First-principles data

Within PET-OMat-S (machine-learned potential), cubic double perovskite strontium nickel molybdate (+4.5% shear strain between [001] and [110]) is found to have a strain-induced change in total energy of -0.658 meV per atom and a τ$_{shear}$ of 3.319 GPa.
A freestanding sheet of Sb$_{2}$TaNbS$_{8}$ (-0.5% biaxial strain in its plane) was studied in DFT (PBE), where its strain-induced change in total energy equals 0.570 meV per atom and its mean in-plane 2D stress (positive = tensile) equals -0.465 N/m.
Within PET-MAD-S 1.6+D3(BJ) (machine-learned potential), 21R-silicon carbide (R3m) (+3% uniaxial strain along [0001]) is found to have a strain-induced change in total energy of 13.72 meV per atom and a uniaxial tensile stress (negative in compression) of 14.25 GPa.
Within PET-MAD-S 1.6 (machine-learned potential), LaAg2In (Fm-3m) (+1.5% biaxial strain in the (110) plane) is found to have a strain-induced change in total energy of 1.714 meV per atom and a mean in-plane normal stress in the tension-positive convention of 0.785 GPa.
zinc tin nitride (ZnSnN$_{2}$) (R3m) (-2% biaxial strain in the (0001) plane) was studied in DFT (PBEsol), where its strain-induced change in total energy equals 11.16 meV per atom and its mean in-plane normal stress in the tension-positive convention equals -6.699 GPa.
bismuth oxyselenide (Bi$_{2}$O$_{2}$Se) (I4/mmm) (+3% uniaxial strain along [001]) was studied in MACE-MPA-0+D3(BJ) (machine-learned potential), where its strain-induced change in total energy equals 5.597 meV per atom and its uniaxial tensile stress (negative in compression) equals 3.162 GPa.
Within DFT (PBEsol), thallium bismuth selenide (TlBiSe$_{2}$) (R$\bar{3}$m) (-1% biaxial strain in the (0001) plane) is found to have a strain-induced change in total energy of 1.279 meV per atom and a mean in-plane normal stress in the tension-positive convention of -0.675 GPa.
In5GaN6 (P3m1) (-3% biaxial strain in the (0001) plane) was studied in DFT (PBEsol), where its strain-induced change in total energy equals 23.15 meV per atom and its mean in-plane normal stress in the tension-positive convention equals -8.485 GPa.
Within r2SCAN meta-GGA, ordered Ta$_{0.25}$Nb$_{0.75}$P (Pmm2) (+1.2% biaxial strain in the (010) plane) is found to have a strain-induced change in total energy of 4.512 meV per atom and a mean in-plane normal stress in the tension-positive convention of 3.860 GPa.
CaHfTa$_{2}$O$_{8}$ (P2) (-1.6% uniaxial strain along [001]) was studied in DFT (PBE), where its strain-induced change in total energy equals 1.989 meV per atom and its uniaxial tensile stress (negative in compression) equals -2.990 GPa.
MgZn$_{2}$SeTe$_{2}$ (Imm2) (-0.8% biaxial strain in the (001) plane) was studied in PET-OMat-S+D3(BJ) (machine-learned potential), where its strain-induced change in total energy equals 0.608 meV per atom and its mean in-plane normal stress in the tension-positive convention equals -0.448 GPa.
Within MACE-MPA-0 (machine-learned potential), iron(III) oxide (Fe$_{2}$O$_{3}$) (R$\bar{3}$c) (+3% biaxial strain in the (0001) plane, other dimensions held) is found to have a strain-induced change in total energy of 27.77 meV per atom and a mean in-plane normal stress in the tension-positive convention of 13.56 GPa.
Within PET-OMat-S (machine-learned potential), manganese(II) sulfide (MnS) (P6$_{3}$/mmc) (-1.6% uniaxial strain along [11-20]) is found to have a strain-induced change in total energy of 0.961 meV per atom and a uniaxial tensile stress (negative in compression) of -1.463 GPa.
Within PET-OMat-S (machine-learned potential), a freestanding sheet of Hf$_{2}$TiSe$_{6}$ (+2% uniaxial strain in its plane, at right angles to a shortest lattice vector) is found to have a strain-induced change in total energy of 2.865 meV per atom and a σ$_{2D}$ (uniaxial, tensile positive) of 1.154 N/m.
wurtzite SiGe (P63mc) (+0.8% biaxial strain in the (10-10) plane) was studied in DFT (PBE), where its strain-induced change in total energy equals 1.548 meV per atom and its mean in-plane normal stress in the tension-positive convention equals 1.387 GPa.
MgSn$_{7}$O$_{8}$ (I4mm) (+3.6% shear strain between [100] and [001]) was studied in PBE+D3(BJ), where its strain-induced change in total energy equals 1.269 meV per atom and its τ$_{shear}$ equals 0.638 GPa.